DFT results

compound & symmetry & method & result \\
\hline
ScLa2InO6 & R3 & rSCAN & theoretical band-gap energy 4.79 eV \\
CuPt-ordered InGaAs2 & R3m & PET-OMat-S (machine-learned potential) & atomic volume 26.8 A^3/atom \\